Simulation summary

formula & system & functional & remark & difference in gas-referenced transition-state energy between the covered and clean surfaces (covered − clean) [eV] \\
\hline
reaction Ru(EtCp)(dmpd)* + H* → Ru(dmpd)* + EtCpH* on Ru(0001) precovered with 10.1 H per nm² & 1.59 nm² cell, EtCpH: 1-ethylcyclopentadiene, dmpd: 2,4-dimethylpentadienyl & rev-vdW-DF2 & this method missed its lab check on clean surfaces' barriers; the search may have missed a lower arrangement of the layer; the clean surface's value is doubtful; only an estimate, as no saddle converged; the clean surface's cell may differ in width; it binds differently on the clean surface & 1.11 \\
reaction Cu(hfac)(vtms)* → Cu(hfac)* + vtms* on Al-terminated θ-CuAl2(001) precovered with 5.5 CH3 per nm² & 1.83 nm² cell, hfac: hexafluoroacetylacetonate, vtms: vinyltrimethylsilane, SiC5H12 & r2SCAN+rVV10//rev-vdW-DF2 & the same calculation in rev-vdW-DF2 missed its lab check on clean surfaces' barriers; the saddle has no imaginary mode on a rigid slab; the surface itself rearranges; the layer rearranges into a higher form than its reference, and a lower one may exist; the clean surface's value is doubtful; further bonds break past the saddle & 1.35 \\
HCOOH* dissociation into HCO* and OH* on F-precovered Mo(110) (10.7 F/nm²) & 1.12 nm² cell & optB88-vdW//rev-vdW-DF2 & the same calculation in rev-vdW-DF2 missed its lab check on clean surfaces' barriers; the layer has a lower arrangement that the search missed; the barrier may be too high, as the path starts above the reactants' lowest state; the layer rearranges into a higher form than its reference, and a lower one may exist & 0.59 \\
the reaction SiH* → H* + Si* on Rh(211) precovered with 20.6 Si per nm² & 1.07 nm² cell & optB88-vdW//rev-vdW-DF2 & the same calculation in rev-vdW-DF2 missed its lab check on clean surfaces' barriers; the layer has a lower arrangement that the search missed; the barrier may be too high, as the path starts above the reactants' lowest state; counts from the reactant's rearranged layer; the top may be too high, as its layer is in a higher form than the reactant's; a lower path, on which other bonds change too, may exist & 3.32 \\